The reaction HfCl4 → HfCl3* + Cl* at a full inhibitor layer of ethanol (bound by EtOH → C2H5O* + ½ H2; 4.7 per nm²) on bare Cu(111) (1.48 nm² cell) was studied in r2SCAN+rVV10 (remark: includes a rearrangement of the surface; the inhibitors move aside, over an unknown barrier), where its Bader charge of the reacting Cu atom at the transition state equals 0.13 e, its Bader charge of the reacting Hf atom at the transition state equals 2.54 e and its Bader charge of the reacting Cl atom at the transition state equals -0.60 e.